Computed values

MACE-MPA-0 (machine-learned potential) predicts that Pt₅Zn₃ (R3̄m, no. 166) has a bulk modulus of 198 GPa.
PBEsol predicts that SnW₃Se₅Te₃ (P3m1, no. 156) has a density of states within about 0.4 eV of the Fermi level of 0.483 states/eV per atom.
LDA gives Mn₅Ir (P4/mmm, no. 123) (remark: doubtful) a net magnetic moment of 0.3 μB/atom.
PBEsol predicts that WMo₅N₃ (P3m1, no. 156) has a density of states within about 0.2 eV of the Fermi level of 0.550 states/eV per atom, a shear modulus (Hill average) of 114.8 GPa, a Young's modulus (Hill average) of 309.5 GPa, an elastic constant C11 of 478.9 GPa, an elastic constant C12 of 284.1 GPa and an elastic constant C13 of 243.7 GPa.
PBEsol+DMFT predicts that Hf₂MnOs₃ (R3̄m, no. 166) has a largest lasting moment of a d shell in the paramagnet of 1.772 μB, a largest instantaneous moment of a d shell of 2.571 μB and a mass enhancement of the quasiparticles of 2.282.
optB88-vdW gives UPtAs2 (P4/nmm) a net magnetic moment of 0.3 μB/atom.
r²SCAN predicts that ordered CaInAs₀.₂₅P₀.₇₅ (Pm, no. 6) has a density of states within about 0.4 eV of the Fermi level of 0.221 states/eV per atom.
r²SCAN gives SrBiFeNbO₆ (R3, no. 146) (-2.25% (0001) biaxial strain) a calculated band gap of 0.2 eV.
LMBJ gives lead metasilicate (Pmmn, no. 59) a hole mass (harmonic mean over directions) of 1.642 m_e.
HSE12 gives Pd2PtZn2O8 (C2/m) a calculated band gap of 2.9 eV.
MS0 gives CoPtRu₂Al₄ (P4mm, no. 99) (with the lattice vectors of CoPtNi₂Al₄) a density of states within about 0.2 eV of the Fermi level of 0.396 states/eV per atom.
PBEsol predicts that Pd2CdIn5 (Amm2) (at 2 GPa) has a volume of 20 Å³/atom.
PBEsol gives Mo₃Rh₄Ni (Cmm2, no. 35) a density of states within about 0.2 eV of the Fermi level of 1.010 states/eV per atom, a shear modulus (Hill average) of 111.8 GPa, a Young's modulus (Hill average) of 295.5 GPa, a Poisson's ratio (Hill average) of 0.321, a longitudinal speed of sound in a polycrystal of 6.110 km/s and a transverse speed of sound in a polycrystal of 3.139 km/s.
SCAN predicts that BaAg₂GeSSe₃ (Cm, no. 8) has a median energy of the optical transitions of 5.115 eV.
PBEsol gives Ga₆As₅Sb (Pm, no. 6) a reflectance at 589 nm of 43.53 %, a refractive index at 589 nm of 4.351, an extinction coefficient at 589 nm of 1.480, a refractive index at 193 nm of 0.951 and an extinction coefficient at 193 nm of 2.505.
TASK predicts that CN (Pnnm) has a calculated band gap of 4.3 eV.